Calculated properties

Si(CH3)(OH)2–OSiH3 + HCl (aqueous Si–O cleavage, low-k organosilicate cluster model), 3 further explicit waters, etchant at 1 mol/L, its parts already together, associative path / LC-ωPBE-D3(BJ)/SMD//B3LYP-D4 (remark: this method missed its lab check; in ωB97M-V/SMD it lies below a neighboring minimum, so is no barrier from that side) / free energy of the second transition state (Si–O bond breaking) relative to the isolated reactants at 25 °C: 84.2 kJ mol⁻¹